| formula | space group | theory | ΔHf [eV per atom] |
|---|---|---|---|
| strontium titanium niobium oxide (Sr2TiNbO6) | P4/mmm | GGA-PBEsol | -3.11 |